DFT results

With r2SCAN+rVV10, we obtain for AuGeTe2 [Pmm2, orthorhombic] an interband imaginary permittivity ε″ at 3 eV of 12 and an interband imaginary permittivity ε″ at 5 eV of 3.4.
Calculations on C15H12F2O2 [P-1, triclinic] with r2SCAN+rVV10 yield a mean atoms-in-molecules (AIM) basin volume for C of 10.1 Å^3, a mean atoms-in-molecules (AIM) basin volume for H of 6.3 Å^3, a mean atoms-in-molecules (AIM) basin volume for O of 15.5 Å^3 and a mean atoms-in-molecules (AIM) basin volume for F of 16.5 Å^3.
With r2SCAN+rVV10, we obtain for C18H8N5S2 [P21/m] a heat of formation of 0.23 eV atom⁻¹.
Calculations on intermetallic Ru2ZnGa2 [P4/mbm, tetragonal] with r²SCAN yield a reflectivity (450 nm) of 42 %, a reflectivity (550 nm) of 44 %, a reflectivity (633 nm) of 51 % and a reflectivity (650 nm) of 52 %.
Calculations on the titanium gallium nitride Ti2GaN [R3m, rhombohedral] with r²SCAN yield a partial DOS of Ti 3d states at EF per eV and Ti atom of 0.72, a partial DOS of Ga 4s states at EF per eV and Ga atom of 0.014, a partial DOS of Ga 4p states at EF per eV and Ga atom of 0.14 and a partial DOS of N 2p states at EF per eV and N atom of 0.032.
With r²SCAN, we obtain for Ac3NpO6Cl3 [P63/m] a heat of formation of -3.41 eV atom⁻¹.
Calculations on intermetallic LaRuIr2Al4 [R-3m, rhombohedral] with r²SCAN yield a reflectivity (450 nm) of 46 %, a reflectivity (550 nm) of 42 %, a reflectivity (633 nm) of 48 % and a reflectivity (650 nm) of 50 %.
With r2SCAN+rVV10 shifted to the HSE06 gap, we obtain for LuOAt [P4/nmm, tetragonal] a direct absorption onset at α = 1 μm⁻¹ of 3.71 eV, a theoretical onset–gap separation (E_onset − E_gap) of 0.35 eV, a direct absorption onset at α = 10 μm⁻¹ of 4.21 eV, an absorption coefficient at 589 nm from direct transitions of 0.00 per μm and an ideal solar cell efficiency η (thickness L = 0.5 μm, direct absorption) of 0.5 %.
Calculations on intermetallic Zr2WMo3 [R-3m, rhombohedral] with r²SCAN yield a K0 of 203 GPa.
With r²SCAN, we obtain for the scandium tantalum iridium antimonide ScTaIr2Sb2 [Pmn21, orthorhombic] a Ta–Ir nearest-neighbor distance of 2.54 Å, an Ir–Sb nearest-neighbor distance of 2.65 Å and a Sc–Ir nearest-neighbor distance of 2.74 Å.
With r²SCAN, we obtain for intermetallic MgAu2 [Cmcm, orthorhombic] a free-carrier plasma energy without interband screening of 7.78 eV, a lowest principal unscreened plasma frequency of 7.64 eV, a plasmonic quality factor −ε1/ε2 at 633 nm of 2.5, a solar absorptivity of the opaque material of 20 %, a fraction of daylight transmitted by a 10-nm-thick film of 43 % and a hyperbolic bandwidth of 0.00 eV.
With r²SCAN, we obtain for intermetallic HfNiPt6 [P4/mmm, tetragonal] a plasma frequency ωp of 4.18 eV, a root-mean-square Fermi velocity of 3.26 ×10⁵ m/s, a ρλ of 10.6 ×10⁻¹⁶ Ω m², a plasma frequency along the direction where it is lowest of 3.80 eV, a max. plasma freq. of 4.86 eV and a product of bulk resistivity and mean free path (ρ0λ) along the optimal axis of 7.98 ×10⁻¹⁶ Ω m².